Simulation summary

- amorphous InGaZnO4 of low density (4.75 g/cm³), Ga atom (neighbours O at 1.90, 1.91, 1.95, 2.06 and 2.15 Å; nearest metal In at 3.11 Å; 2.55 Å from the defect) at interstitial H (charge +1; as a hydroxyl; nearest metals Zn at 2.5 Å, Ga at 2.6 Å, Zn at 2.6 Å, In at 2.6 Å and In at 2.8 Å): LAK on r²SCAN geometries (remark: such values missed their lab check; a learned potential made the glass) quadrupole coupling C_Q of ⁷¹Ga 15.4 MHz, field-gradient asymmetry η 0.28